Computed values

Calculations on AgCuGa2Se4 (space group I-4) with DFT-r2SCAN yield a formation energy per atom of -0.55 eV per atom.
Calculations on a sheet of PtNb2Se6 (space group C2/m) (1 layer) with rVV10 yield a formation energy per atom of -0.55 eV per atom.